Computed values

When orthorhombic Fe3Ir5 (space group Cmmm, No. 65) is calculated with r2SCAN, the theoretical density is 17.25 g/cm³, the E_hull (compound itself excluded from the hull) is 42 meV per atom, the E_coh per atom is 6.32 eV/atom and the Fermi-level density of states is 0.82 per eV per atom. When pyrochlore Tl2Ru2O7 is calculated with r2SCAN, the theoretical density is 9.00 g/cm³, the E_hull (compound itself excluded from the hull) is -6 meV per atom and the E_coh per atom is 4.37 eV/atom. We ran r2SCAN on β-lithium metatitanate (space group C2/c, No. 15) and found that its theoretical density is 3.46 g/cm³, its E_hull (compound itself excluded from the hull) is -56 meV per atom and its E_coh per atom is 5.60 eV/atom. When Li2TiO3 (C2/c) is measured, the density is 3.46 g/cm³. When cubic Si33C31 (space group P-43m, No. 215) is calculated with r2SCAN, the theoretical density is 3.18 g/cm³, the E_hull (compound itself excluded from the hull) is 57 meV per atom and the E_coh per atom is 6.33 eV/atom. We ran r2SCAN on monoclinic ScHfTaNbC4 (space group P2/m, No. 10) and found that its theoretical density is 9.64 g/cm³, its E_hull (compound itself excluded from the hull) is -5 meV per atom, its E_coh per atom is 7.77 eV/atom and its Fermi-level density of states is 0.20 per eV per atom. We ran PBEsol on hexagonal Ti7O3 (space group P6_3, No. 173) and found that its theoretical density is 5.13 g/cm³, its E_hull (compound itself excluded from the hull) is 8 meV per atom and its Fermi-level density of states is 0.61 per eV per atom. We ran r2SCAN+rVV10 on Ba2CaBiO6 (space group Fm-3m) and found that its theoretical density is 6.43 g/cm³, its E_coh per atom is 4.94 eV/atom and its Fermi-level density of states is 0.60 per eV per atom. We ran r2SCAN on tetragonal Mg5Zr2Rh3 (space group P4/mmm, No. 123) and found that its theoretical density is 5.33 g/cm³, its E_hull (compound itself excluded from the hull) is 27 meV per atom, its E_coh per atom is 4.11 eV/atom and its Fermi-level density of states is 0.49 per eV per atom. When Zr3Ga (space group Pmma) is calculated with r2SCAN, the theoretical density is 6.92 g/cm³, the E_hull (compound itself excluded from the hull) is 75 meV per atom, the E_coh per atom is 5.30 eV/atom and the Fermi-level density of states is 0.81 per eV per atom. We ran r2SCAN+rVV10 on Ba2PF (space group R-3m) and found that its theoretical density is 4.79 g/cm³, its E_hull (compound itself excluded from the hull) is 99 meV per atom and its E_coh per atom is 4.49 eV/atom. We ran r2SCAN+U on Sn7GeW8O33 (space group P1) and found that its theoretical density is 7.40 g/cm³. We ran r2SCAN on rhombohedral Au2Hf3Zr4N6 (space group R-3m, No. 166) and found that its theoretical density is 11.33 g/cm³, its E_hull (compound itself excluded from the hull) is 105 meV per atom, its E_coh per atom is 6.76 eV/atom and its Fermi-level density of states is 0.38 per eV per atom. When cubic CsAg (space group Fm-3m, No. 225) is calculated with r2SCAN+rVV10, the theoretical density is 3.87 g/cm³, the E_hull (compound itself excluded from the hull) is 238 meV per atom and the E_coh per atom is 1.74 eV/atom. When Cu3O2(O2) (space group P-1) is calculated with r2SCAN+U+rVV10, the theoretical density is 6.25 g/cm³ and the E_hull (compound itself excluded from the hull) is 144 meV per atom. We ran r2SCAN on rhombohedral CsKSn2O3 (space group R-3m, No. 166) and found that its theoretical density is 4.43 g/cm³, its E_hull (compound itself excluded from the hull) is 20 meV per atom and its E_coh per atom is 3.91 eV/atom. When tetragonal LaCo9Si4 (space group I4/mcm, No. 140) is calculated with r2SCAN, the theoretical density is 7.49 g/cm³, the E_hull (compound itself excluded from the hull) is -15 meV per atom, the E_coh per atom is 5.04 eV/atom and the Fermi-level density of states is 0.39 per eV per atom. We ran PBEsol on trigonal Sc6Ta3C6S2Br (space group P-3m1, No. 164) and found that its theoretical density is 7.05 g/cm³, its E_hull (compound itself excluded from the hull) is -5 meV per atom and its Fermi-level density of states is 0.26 per eV per atom. When trigonal LiMg2AlTeSe3 (space group P-3m1, No. 164) is calculated with r2SCAN+rVV10, the theoretical density is 4.05 g/cm³, the E_hull (compound itself excluded from the hull) is 46 meV per atom and the E_coh per atom is 3.66 eV/atom. We ran r2SCAN on orthorhombic W4CoNiB4 (space group Pmmm, No. 47) and found that its theoretical density is 14.60 g/cm³, its E_hull (compound itself excluded from the hull) is 1 meV per atom, its E_coh per atom is 7.03 eV/atom and its Fermi-level density of states is 0.38 per eV per atom. When cubic YSc3C3 (space group P2_13, No. 198) is calculated with r2SCAN+rVV10, the theoretical density is 4.29 g/cm³, the E_hull (compound itself excluded from the hull) is 45 meV per atom and the E_coh per atom is 6.30 eV/atom. When hexagonal LuAl26B54 (space group P6/mmm, No. 191) is calculated with PBEsol, the theoretical density is 3.49 g/cm³, the E_hull (compound itself excluded from the hull) is 17 meV per atom and the Fermi-level density of states is 0.13 per eV per atom. We ran r2SCAN on Sc3MgB4H (space group P3m1) and found that its theoretical density is 3.10 g/cm³, its E_hull (compound itself excluded from the hull) is 59 meV per atom, its E_coh per atom is 5.22 eV/atom and its Fermi-level density of states is 0.35 per eV per atom. When Sr16AcBi8Sc7O48 (space group P-1) is calculated with r2SCAN, the theoretical density is 6.43 g/cm³, the E_hull (compound itself excluded from the hull) is 17 meV per atom and the E_coh per atom is 5.33 eV/atom. When tetragonal ZrIrAl5 (space group P4/mmm, No. 123) is calculated with r2SCAN, the theoretical density is 5.84 g/cm³, the E_hull (compound itself excluded from the hull) is 20 meV per atom, the E_coh per atom is 5.09 eV/atom and the Fermi-level density of states is 0.31 per eV per atom. When tetragonal K2SnTe5 (space group I4/mcm, No. 140) is calculated with r2SCAN+rVV10, the theoretical density is 5.03 g/cm³, the E_hull (compound itself excluded from the hull) is -20 meV per atom and the E_coh per atom is 2.88 eV/atom. Experiment gives it a density of 5.08 g/cm³ (tetragonal, direct density measurement). When Sr2La2CuO2N2 (space group I4/mmm) is calculated with r2SCAN, the theoretical density is 6.14 g/cm³, the E_hull (compound itself excluded from the hull) is 75 meV per atom, the E_coh per atom is 5.33 eV/atom and the Fermi-level density of states is 0.17 per eV per atom. We ran r2SCAN on MnFe3N (space group Pm-3m) and found that its theoretical density is 7.02 g/cm³, its E_hull (compound itself excluded from the hull) is 159 meV per atom, its E_coh per atom is 4.48 eV/atom and its Fermi-level density of states is 0.60 per eV per atom. When monoclinic strontium tellurite (space group P2_1/c, No. 14) is calculated with r2SCAN+rVV10, the theoretical density is 5.22 g/cm³, the E_hull (compound itself excluded from the hull) is -4 meV per atom and the E_coh per atom is 4.75 eV/atom. Experimentally, SrTeO3 (phase not stated) has a density of 4.82 g/cm³. We ran r2SCAN on LiMgAlP2 (space group P21/c) and found that its theoretical density is 2.12 g/cm³, its E_hull (compound itself excluded from the hull) is 61 meV per atom and its E_coh per atom is 3.51 eV/atom. When rhombohedral In7As5Te3 (space group R3m, No. 160) is calculated with r2SCAN+rVV10, the theoretical density is 5.68 g/cm³, the E_hull (compound itself excluded from the hull) is 9 meV per atom and the E_coh per atom is 3.13 eV/atom. When Bi2Pd5Te6Br2 (space group P-3m1) is calculated with r2SCAN+rVV10, the theoretical density is 8.20 g/cm³, the E_hull (compound itself excluded from the hull) is 98 meV per atom, the E_coh per atom is 3.37 eV/atom and the Fermi-level density of states is 0.39 per eV per atom. When rhombohedral CaZrSb2 (space group R-3m, No. 166) is calculated with r2SCAN, the theoretical density is 5.50 g/cm³, the E_hull (compound itself excluded from the hull) is -38 meV per atom, the E_coh per atom is 4.21 eV/atom and the Fermi-level density of states is 0.20 per eV per atom.